Calculated properties

Compound & Space group & Case & Functional & Density of states N(E) averaged over approximately EF ± 0.4 eV [states/eV per atom] \\
\hline
Hf2WCr3 & R-3m & Zr_Hf defect, 6.25% Zr & r2SCAN+rVV10 & 0.605 \\
Y5Co2Si & Fmmm & - & HSE06 hybrid DFT & 0.674 \\
Zr3GaN2 & P63/mmc & C_N defect, 1 in 12 & r2SCAN+SOC & 0.419 \\
Pt3Bi2Se2 & I213 & P substituting for Se, 1 in 8 & r2SCAN meta-GGA & 0.278 \\
MgWRh6 & P4/mmm & - & HISS & 0.456 \\
LaScZn2 & P4/mmm & neutral v_Sc defect, 32-atom cell & DFT (PBEsol) & 0.944 \\
TaW3S4Se4 & Pm & Bi_W defect (site 3 of 3), 1 in 6 & rVV10 & 0.447 \\
AuAl & P4/nmm & - & HISS & 0.218 \\
C40 tantalum digermanide & - & - & r2SCAN meta-GGA & 0.299 \\
Zr3InN & Cmcm & neutral v_In defect, 30-atom cell & optB88-vdW & 0.662 \\
Ru2BC3 & Fmm2 & - & DFT-LDA & 0.550 \\
ScPd4As2 & P42/mnm & - & DFT-LDA & 0.587 \\